{"compound": "Mo thermal ALD on Mo(110) with Mo(CH2CHCHCH2)3 as the precursor and N2O as the co-reactant", "system": "doses: 10 Pa for 2 s then 100 Pa for 10 s, with 5 s purges", "method": "a mean-field microkinetic model on rev-vdW-DF2 (worse than guessing on published processes)", "remark": "this model missed its lab check; the precursor already loosens a ligand as it lands; the model has no sink for the precursor's carbon, so any that stays limits growth; saturation is unsure, as dense layers rebuild the surface; self-limited growth, with solid MoO2 favoured", "net Mo growth per cycle (400 °C) [atoms/nm²]": 1.4}
{"compound": "MoCl4/Si2Cl6/H2 thermal ALD of MoSi2 on Mo/Si-terminated tetragonal MoSi2(110)", "system": "doses: 10 Pa for 2 s then 100 Pa for 10 s then 100 Pa for 10 s, with 5 s purges", "method": "a mean-field microkinetic model on RPBE//rev-vdW-DF2 (worse than guessing on published processes)", "remark": "this model missed its lab check; some by-products' volatility is assumed; self-limited growth; the amount may depend on the film's assumed reach", "net Mo growth per cycle (300 °C) [atoms/nm²]": 6.0, "net Si growth per cycle (300 °C) [atoms/nm²]": 11, "net Mo growth per cycle (400 °C) [atoms/nm²]": 6.2, "net Si growth per cycle (400 °C) [atoms/nm²]": 12}
{"compound": "thermal ALD of Mo2N on Mo/N-terminated β-Mo2N(001) from MoO2Cl2, then NH3, then H2", "system": "doses: 10 Pa for 2 s then 100 Pa for 10 s then 100 Pa for 10 s, with 5 s purges", "method": "a mean-field microkinetic model on optB88-vdW//rev-vdW-DF2 (worse than guessing on published processes)", "remark": "this model missed its lab check; the model lacks some of a nitride's states, so a lack of growth may be false; saturation is unsure, as dense layers rebuild the surface; self-limited growth, off the film's composition; the cycles swing, perhaps falsely, and their mean is taken", "net Mo growth per cycle (400 °C) [atoms/nm²]": 0.66, "net N growth per cycle (400 °C) [atoms/nm²]": 0.64}
{"compound": "thermal ALD of Mo5Si3 on Si-terminated Mo5Si3(110) from Mo((CH3)3CN)2(N(CH3)2)2, then SiH2I2", "system": "doses: 10 Pa for 2 s then 100 Pa for 10 s, with 5 s purges", "method": "a mean-field microkinetic model on rev-vdW-DF2 (worse than guessing on published processes)", "remark": "this model missed its lab check; growth from the precursor alone may be false; the model has no sink for the precursor's carbon, so any that stays limits growth; some by-products' volatility is assumed; saturation is unsure, as dense layers rebuild the surface; no growth of Mo5Si3, with solid Si3N4 favoured; that may be false, as this functional puts deposition too far uphill", "net Mo growth per cycle (200 °C) [atoms/nm²]": 0.0070, "net Si growth per cycle (200 °C) [atoms/nm²]": 0.014, "net Mo growth per cycle (300 °C) [atoms/nm²]": 0.00, "net Si growth per cycle (300 °C) [atoms/nm²]": 0.00, "net Mo growth per cycle (400 °C) [atoms/nm²]": 0.0053, "net Si growth per cycle (400 °C) [atoms/nm²]": 0.011}